Formula, Symmetry, Case, Theory, Remark, Strain normal to the (0001) plane [%]
Ru3Rh, P-6m2, -1.5% biaxial strain in the (0001) plane, PBE, -, 0.923
SnVS4, #156, under biaxial strain of -0.75% in the (0001) plane, PBE+D3(BJ), -, 0.471
NiFe5O8, #166, under biaxial strain of +1% in the (0001) plane, PBE, not the ground state, -0.830
PdIr, R-3m, +2.4% biaxial strain in the (0001) plane, PBEsol, -, -1.602
quartz-type GeO2, -, under biaxial strain of -1.2% in the (0001) plane, LDA, -, 0.535
Ga3InTe2Se2, #156, under biaxial strain of -2.4% in the (0001) plane, PBE+D3(BJ), -, 1.308
La2YLuO6, P3m1, -0.75% biaxial strain in the (0001) plane, PBEsol, -, 0.873
AlLuLa2O6, #148, under biaxial strain of -2.25% in the (0001) plane, PBE, -, 1.982
Hf2S, #194, under biaxial strain of -0.8% in the (0001) plane, PBE, -, 0.568
Al2Ga2Sb3P, #156, under biaxial strain of +3% in the (0001) plane, PBEsol, -, -1.337
ZnCdGaAl3O8, R3m, -0.75% biaxial strain in the (0001) plane, PBEsol, -, 0.522
wurtzite ZnS, #186, under biaxial strain of +2% in the (0001) plane, r2SCAN, -, -1.100
W3NbS8, #187, under biaxial strain of -1.2% in the (0001) plane, PBE+D3(BJ), -, 0.337
Ga7PAs6, R3m, -1.2% biaxial strain in the (0001) plane, PBE, -, 0.502
Mo2CrTi3N6, #174, under biaxial strain of +0.75% in the (0001) plane, PBEsol, -, -0.343
ordered GeS1.75Se0.25, #156, under biaxial strain of +2% in the (0001) plane, PBE+D3(BJ), -, -2.098
magnesite (MgCO3), R-3c, +3% biaxial strain in the (0001) plane, PBE, -, -2.069
SnSi2, #156, under biaxial strain of -2.4% in the (0001) plane, PBE, -, 1.173
ScGe2SbTe5, #156, under biaxial strain of +0.75% in the (0001) plane, rev-vdW-DF2, -, -0.620
AlN, -, under biaxial strain of +2% in the (0001) plane, PBE, -, -1.150
AlGa2ScO6, #146, under biaxial strain of -3% in the (0001) plane, PBEsol, -, 2.416
MoSeTe, #187, under biaxial strain of -1.5% in the (0001) plane, r²SCAN+D3(BJ), -, 0.703
hexagonal perovskite NiRbCl3, -, under biaxial strain of -2% in the (0001) plane, PBEsol, -, 0.675
Ca2Cd2AlAs, P-6, +0.5% biaxial strain in the (0001) plane, PBEsol, -, -0.489